Computed values

Mn2GeSe5 in P-1, triclinic was studied in HSE06+D3, where its calculated VBM–CBM gap equals 0.4 eV. Ta2FeZn2O8 in C2/c, monoclinic was studied in r2SCAN+U+rVV10, where its calculated VBM–CBM gap equals 2.4 eV. Within DFT (PBEsol), CaSr2Se in P4/nmm, tetragonal is found to have a calculated VBM–CBM gap of 0.0 eV. Within GW (G0W0@r2SCAN), RbLiN2O6 in P21, monoclinic is found to have a calculated VBM–CBM gap of 7.9 eV. Within r2SCANh, GaKTe2 in Fdd2, orthorhombic is found to have a calculated VBM–CBM gap of 2.5 eV. AlPdLa3S7 in P63, hexagonal was studied in r2SCAN meta-GGA, where its calculated VBM–CBM gap equals 0.5 eV. Li5AsO in C2/m, monoclinic was studied in r2SCAN+rVV10, where its calculated VBM–CBM gap equals 1.9 eV. Within r2SCAN meta-GGA, BaHf2O5 in C2/m is found to have a calculated VBM–CBM gap of 4.0 eV. Within DD-r2SCANH with spin-orbit coupling, NbBiO4 in Imm2, orthorhombic is found to have a calculated VBM–CBM gap of 4.9 eV. Experimentally, NbBiO4 (phase not stated) has a band gap of 2.6 eV. Within r2SCAN+rVV10, Cr2Ni2Se5 in C2/m, monoclinic is found to have a calculated VBM–CBM gap of 0.2 eV. Within r2SCAN meta-GGA, alpha-NaFeO2-type SrHfN2 in R-3m is found to have a calculated VBM–CBM gap of 0.6 eV. Within HSE06 hybrid DFT, TiO2 in C2 is found to have a calculated VBM–CBM gap of 4.4 eV. When TiO2 (tetragonal) is measured, the band gap is 3.05 eV. Within r2SCAN meta-GGA, Cu2Mn in Pbcm, orthorhombic is found to have a calculated VBM–CBM gap of 0.0 eV. Within HSE06 hybrid DFT, Ru2NaKO6 in P4/mmm, tetragonal is found to have a calculated VBM–CBM gap of 1.5 eV. Mg4B3H4O6F in C2/c, monoclinic was studied in HSE06 hybrid DFT, where its calculated VBM–CBM gap equals 6.6 eV. Sn3O4 in P42/mbc, tetragonal was studied in r2SCAN+rVV10, where its calculated VBM–CBM gap equals 1.8 eV. When Sn3O4 (phase not stated) is measured, the optical gap is 2.62 eV (hydrothermally grown microspheres). AlPON2 in Cc, monoclinic was studied in r2SCAN meta-GGA, where its calculated VBM–CBM gap equals 5.5 eV. YInB2O6 in R-3, rhombohedral was studied in evGW0, where its calculated VBM–CBM gap equals 7.0 eV. Within HSE06 hybrid DFT, RbAlSe2O8 in P-3, trigonal is found to have a calculated VBM–CBM gap of 5.9 eV. Within r2SCAN meta-GGA, TaMnBaN3 in C2/c, monoclinic is found to have a calculated VBM–CBM gap of 1.0 eV. GeIrO3 in P-3m1 was studied in r2SCAN meta-GGA (remark: without spin-orbit coupling), where its calculated VBM–CBM gap equals 0.0 eV. Pt5Ta3Sb5 in C2, monoclinic was studied in HSE06 with spin-orbit coupling, where its calculated VBM–CBM gap equals 1.1 eV. Within r2SCAN+rVV10, SnSc2Se5 in C2/m, monoclinic is found to have a calculated VBM–CBM gap of 0.6 eV. Within DD-r2SCANH with spin-orbit coupling, TlLiBr4 in I-4, tetragonal is found to have a calculated VBM–CBM gap of 3.7 eV. Within HSE06 hybrid DFT, K2Mg2Al2OHF11 in P212121, orthorhombic is found to have a calculated VBM–CBM gap of 7.6 eV. Within r2SCAN meta-GGA, WSiO4 in C2/m, monoclinic is found to have a calculated VBM–CBM gap of 0.2 eV. Ga3O4 in C2/c, monoclinic was studied in r2SCAN meta-GGA, where its calculated VBM–CBM gap equals 3.1 eV. Within r2SCAN meta-GGA, ScSi2O6 in P21/m, monoclinic is found to have a calculated VBM–CBM gap of 3.2 eV. Mg2CaP2 in P-3m1, trigonal was studied in r2SCAN meta-GGA, where its calculated VBM–CBM gap equals 1.8 eV. Within GW (G0W0@r2SCAN), WO3 in P6mm, hexagonal is found to have a calculated VBM–CBM gap of 3.7 eV. Measurements on WO3 (phase not stated) find a band gap of 2.6 eV (direct). Cu2Se3 in P21/m, monoclinic was studied in HSE06+D3, where its calculated VBM–CBM gap equals 0.0 eV. LiMnFeO3 in Cm was studied in r2SCAN+U, where its calculated VBM–CBM gap equals 1.6 eV.